Computed values

| Compound | Symmetry | System | Method | Remark | Result |
|---|---|---|---|---|---|
| Pd substituting for Cu in amorphous Cu50Ta50 | - | mean across local environments, one per site | PBEsol on r²SCAN geometries | the same calculation in r2SCAN missed its lab check; a learned potential made the glass; only 2 sites gave a value; sites were chosen for an easy hop of the host's atom | ΔEa vs Cu self-diffusion, vacancy hop (barrier difference − binding) -0.10 eV |
| SiH2Cl2* → SiH2Cl* + Cl* on Si-terminated C54-TiSi2(111) with preadsorbed CH3CH(CH3)O at 4.4 nm⁻² | - | 1.36 nm² surface supercell | rev-vdW-DF2 | this method missed its lab check on clean surfaces' barriers; the layer has a lower arrangement that the search missed; the surface itself rearranges; counts from the reactant's rearranged layer; the top may be too high, as its layer is in a higher form than the reactant's; the search may have missed a lower arrangement of the layer; getting through the layer probably has a higher barrier; it binds differently on the clean surface; the clean surface's value is doubtful | ΔEa,app (covered − clean), with gas-phase reference states 1.33 eV |
| gas-phase reaction Ru(C2H5)Cp(CO) + Si(NH2)(OSiH3)3 → RuH(NHSi(OSiH3)3)(C2H5)Cp(CO) | - | second reactant: a molecular model of an amino group on oxide; surface modeled: silicon oxynitride | PW6B95-D3(BJ)//ωB97X-D3(BJ) | not checked against measurements; a species has a lower, rearranged form | molar reaction enthalpy ΔrH at T = 298 K 45.3 kJ/mol |
| adsorbate-free β-Si3N4(0001) | - | surface Si atom (bonded to 3 N, and to C of the adsorbate; 0.2 Å below the adsorbate-free surface's top heavy atom) beside intact adsorbed AlEt3, adsorption density 0.67 nm⁻² | r²SCAN on r²SCAN+rVV10 geometries | the surface is metastable, as it has a lower form; at best metastable, as a reacted form is lower | Bader charge on Si in the ground state 2.99 e; final-state partial charge on Si from Bader analysis, including the charge of the core hole 2.70 e |
| hexagonal SiC | P6_3mc | B_Si at the Si core of the basal-plane 90° Shockley partial dislocation, 4H polytype, Burgers vector 1/3⟨1-100⟩, line along ⟨11-20⟩, glide plane (0001), core structure: glide set, with the single-period reconstruction, one defect per 12.3 Å of line | r²SCAN | this method missed its lab check in Si | segregation energy to the dislocation with EF at VBM + 0.51 eV, sign chosen so that positive means attraction 2.55 eV; segregation energy to the dislocation with EF at VBM + 2.07 eV, sign chosen so that positive means attraction 0.91 eV |
| monoclinic HfO2 | P2_1/c | La–F defect pair (La_Hf–F_O), charge +1, spin 1/2, on the O site with 3 Hf at a mean 2.08 Å, about C1 symmetry, nucleus: Hf with 7 O at 2.01 to 2.32 Å, 2.11 Å from the atom with the most spin | r²SCAN on HSE06 geometries | the isotropic part lacks core polarization | ¹⁷⁷Hf isotropic hyperfine parameter a_iso -20.3 MHz; dipolar ¹⁷⁷Hf hyperfine coupling constant T (A∥ = a_iso + 2T) 1.25 MHz |
| AgCl (bulk) | Fm-3m | etch reaction AgCl(s) + DME(g) → AgCl(DME)(g) (DME = 1,2-dimethoxyethane) | RPBE//r²SCAN+rVV10 | only r2SCAN+rVV10 has a lab check's verdict | energy change of the overall reaction per etched atom 0.44 eV |
| H atom transfer from adsorbed CHNH2 to the Al-terminated Ni2Al3(10-11) surface, leaving CHNH* | - | - | r²SCAN+rVV10//rev-vdW-DF2 | the same calculation in rev-vdW-DF2 missed its lab check | activation energy from the adsorbed reactant 1.17 eV |